Q: What does r²SCAN give for YAg2GeSe4 (Cm)?
A: The 450 nm reflectance is 36 %, the 550 nm reflectance is 31 %, the 633 nm reflectance is 25 % and the 650 nm reflectance is 24 %.

Q: What does r²SCAN give for Nb₆RhPt₅ intermetallic (Immm)?
A: The 450 nm reflectance is 57 %, the 550 nm reflectance is 64 %, the 633 nm reflectance is 64 % and the 650 nm reflectance is 64 %.

Q: What does r²SCAN give for Mg₄RhIrIn₂ intermetallic (P6̄m2)?
A: The 450 nm reflectance is 47 %, the 550 nm reflectance is 54 %, the 633 nm reflectance is 53 % and the 650 nm reflectance is 52 %.

Task: estimate the r²SCAN result for Ag₄Au₃Zn intermetallic (C2/m).
Answer: 450 nm reflectance 66 %, 550 nm reflectance 84 %, 633 nm reflectance 87 % and 650 nm reflectance 88 %